Formula, Case, Functional, Remark, Result
amorphous In-Ga-Zn oxide (In:Ga:Zn = 3:1:1), "In atom (bonded to 5 O and 1 H; to 6 O without the defect; 2.01 Å from the defect) at an O vacancy holding one H (charge -1; as H on metal; the missing O was bonded to 2 In and 2 Zn; nearest metals Zn at 2.0 Å, In at 2.3 Å, In at 2.4 Å, Ga at 2.5 Å and Zn at 2.6 Å)", DFT-r2SCAN, "such values missed their lab check, which had only other elements; a learned potential made the glass; it may ionize in a larger cell; metals trap two of the electrons, and in HSE06 such forms are almost never as stable as charge +1", quadrupole coupling C_Q of ¹¹⁵In 162 MHz; field-gradient asymmetry η 0.84
"InGaZnO4 (amorphous, low density, 4.75 g/cm³)", "In atom (bonded to 5 O; 2.51 Å from the defect) at interstitial H (charge -1; as a hydroxyl; nearest metals Ga at 2.4 Å, In at 2.5 Å, Zn at 2.7 Å, In at 2.9 Å and In at 3.0 Å)", HSE06 on r2SCAN geometries, "such values missed their lab check, which had only other elements; a learned potential made the glass; metals trap two of the electrons, and in HSE06 such forms are almost never as stable as charge +1", quadrupole coupling C_Q of ¹¹⁵In -181 MHz
non-crystalline In–Ga–Zn oxide with [In]:[Ga]:[Zn] = 2:1:3, "In atom (bonded to 6 O; 3.07 Å from the defect) at interstitial H (charge -1; as H on metal; nearest metals Zn at 1.6 Å, Zn at 1.7 Å, In at 2.9 Å, In at 3.1 Å and Zn at 3.3 Å)", HSE06 on r2SCAN geometries, "such values missed their lab check, which had only other elements; a learned potential made the glass; usually not the lowest form at this charge", quadrupole coupling C_Q of ¹¹⁵In -89 MHz
non-crystalline In–Ga–Zn oxide with [In]:[Ga]:[Zn] = 2:2:1, "In atom (bonded to 4 O at 1.99 to 2.12 Å), defect-free, quenched sample 8", LAK on r2SCAN geometries, "such values missed their lab check, which had only other elements; a learned potential made the glass; the sign means little, as η is near 1", quadrupole coupling C_Q of ¹¹⁵In -337 MHz
non-crystalline In–Ga–Zn oxide with [In]:[Ga]:[Zn] = 5:1:6, "In atom (bonded to 6 O; 3.75 Å from the defect) at an O vacancy holding two H (charge 0; as two H on metals; the missing O was bonded to 2 In and 1 Ga; nearest metals Ga at 1.8 Å, In at 2.1 Å, Zn at 3.0 Å, In at 3.2 Å and Zn at 3.4 Å)", DFT-r2SCAN, "such values missed their lab check, which had only other elements; a learned potential made the glass; includes a lasting rearrangement of the glass", quadrupole coupling C_Q of ¹¹⁵In 253 MHz; field-gradient asymmetry η 0.35
amorphous In-Ga-Zn oxide (In:Ga:Zn = 4:1:1), "In atom (bonded to 5 O at 2.07 to 2.22 Å), defect-free, quenched sample 2", HSE06 on r2SCAN geometries, "such values missed their lab check, which had only other elements; a learned potential made the glass", quadrupole coupling C_Q of ¹¹⁵In 278 MHz
amorphous In-Ga oxide (In:Ga = 2:1), "In atom (bonded to 6 O at 2.10 to 2.29 Å), defect-free, quenched sample 2", HSE06 on r2SCAN geometries, "such values missed their lab check, which had only other elements; a learned potential made the glass; the sign means little, as η is near 1", quadrupole coupling C_Q of ¹¹⁵In 138 MHz
amorphous In-Ga-Zn oxide (In:Ga:Zn = 5:1:3), "In atom (bonded to 6 O; 3.43 Å from the defect) at an O vacancy (charge +2; the missing O was bonded to 2 In and 1 Zn; nearest metals Zn at 2.0 Å, In at 2.4 Å, In at 2.5 Å, In at 3.4 Å and In at 3.5 Å)", LAK on r2SCAN geometries, "such values missed their lab check, which had only other elements; a learned potential made the glass", quadrupole coupling C_Q of ¹¹⁵In 186 MHz
amorphous In-Zn oxide (In:Zn = 5:1), "In atom (bonded to 5 O and 1 H; to 5 O without the defect; 2.06 Å from the defect) at an O vacancy holding two H (charge 0; as two H on metals; the missing O was bonded to 3 In; nearest metals In at 2.0 Å, In at 2.1 Å, In at 2.3 Å, In at 2.8 Å and In at 3.3 Å)", HSE06 on r2SCAN geometries, "such values missed their lab check, which had only other elements; a learned potential made the glass", quadrupole coupling C_Q of ¹¹⁵In 69 MHz
amorphous In-Ga-Zn oxide (In:Ga:Zn = 1:3:2), "In atom (with a share of the trapped electrons; neighbours O at 2.27, 2.31, 2.38 and 2.49 Å; nearest metal Ga at 2.88 Å; 3.28 Å from the defect) at an O vacancy holding one H (charge -1; as H on metal; the missing O was bonded to 3 Ga and 1 Zn; nearest metals Ga at 2.0 Å, Ga at 2.2 Å, Ga at 2.4 Å, Zn at 2.4 Å and Ga at 3.0 Å)", LAK on r2SCAN geometries, "such values missed their lab check, which had only other elements; a learned potential made the glass; it may ionize in a larger cell; metals trap two of the electrons, and in HSE06 such forms are almost never as stable as charge +1; includes a lasting rearrangement of the glass; the sign means little, as η is near 1", quadrupole coupling C_Q of ¹¹⁵In 164 MHz; field-gradient asymmetry η 0.95
non-crystalline In–Ga–Zn oxide with [In]:[Ga]:[Zn] = 2:1:1, "In atom (bonded to 4 O; 3.44 Å from the defect) at an O vacancy holding one H (charge -1; as H on metal; the missing O was bonded to 3 In and 1 Zn; nearest metals Zn at 1.8 Å, In at 2.2 Å, In at 2.7 Å, In at 2.8 Å and In at 3.4 Å)", DFT-r2SCAN, "such values missed their lab check, which had only other elements; a learned potential made the glass; it may ionize in a larger cell; metals trap two of the electrons, and in HSE06 such forms are almost never as stable as charge +1", quadrupole coupling C_Q of ¹¹⁵In -303 MHz; field-gradient asymmetry η 0.52
non-crystalline In–Ga–Zn oxide with [In]:[Ga]:[Zn] = 2:1:2, "In atom (bonded to 5 O at 2.05 to 2.26 Å), defect-free, quenched sample 1", DFT-r2SCAN, "such values missed their lab check, which had only other elements; a learned potential made the glass", quadrupole coupling C_Q of ¹¹⁵In -259 MHz; field-gradient asymmetry η 0.72